Within B3LYP-D4/C-PCM with no outer waters, [Ag(H2O)5]⁺ in aqueous solution (trigonal bipyramidal, singlet) (remark: a structure keeps a stray imaginary mode) is found to have a highest harmonic wavenumber of 3843 cm-1. A Ti atom (bonded to 5 N at 2.02 to 2.20 Å and 1 F at 2.17 Å; bonded to the added F; in the electrode's outer plane) at F on O's site (2.1 Å into the monoclinic HfO2(010) from the electrode's outer plane) in a stack of monoclinic HfO2(010) between TiN(001) electrodes was studied in DFT (r2SCAN) (remark: one small model of the interface; the stack has a lower, rebuilt form; includes a wider rearrangement of the stack; atoms move off their sites), where its Bader charge of Ti (ground state) equals 1.84 e.